DFT results

carbon interstitial (C_i) in the vicinity of the SiO2–4H-SiC(1-100) interface, 3.9 Å into the 4H-SiC from interface 1, bonded to 1 C + 2 Si at charge +2, bonded to 1 C + 3 Si at charge -2; TASK (remark: one site in one model; shallow levels aren't counted); lowest-formation-energy charge state with the Fermi level at the valence band edge of 4H-SiC: 2 e; stable charge state for EF at the 4H-SiC conduction band minimum: -2 e
V_O centre in the near-interface region of the Al2O3/4H-SiC(0001) system, 4.3 Å into the amorphous Al2O3 from interface 2, the C face, (000-1), of 4H-SiC against Al2O3, at a site bonded to 3 Al; TASK (remark: one site in one model; shallow levels aren't counted; a lower structure may be missing); lowest-formation-energy charge state with the Fermi level at the valence band edge of 4H-SiC: 2 e; stable charge state for EF at the 4H-SiC conduction band minimum: 0.00 e